DFT results

At the HSE level, a H interstitial defect adjacent to Fe replacing Ga (Hᵢ–Fe_Ga) in wurtzite GaN (charge 0, spin 2, about Cs symmetry, nucleus: Ga with 4 N at 1.94 to 1.96 Å, 2.93 Å from the atom with the most spin, mean of 2 alike) (remark: the isotropic part lacks core polarization) shows an isotropic hyperfine parameter a(⁶⁹Ga) of 7.70 MHz and an anisotropic part (A∥ − a_iso)/2 of the ⁶⁹Ga hyperfine interaction of 0.84 MHz.